Simulation summary

| Formula | Space group | System | Theory | Remark | Energy of formation [eV per atom] |
|---|---|---|---|---|---|
| PtSSe | - | two-dimensional structure | LDA | doubtful: it includes the strain energy of another functional's geometry | -0.37 |
| GaInO₃ II | - | - | MACE-MPA-0 (machine-learned potential) | - | -1.88 |
| SbGaSe₂Te | - | two-dimensional structure | PBE+D3(BJ) | - | -0.21 |
| CdHgSSe | R3m | - | PET-OMAD-S (machine-learned potential) | - | -0.40 |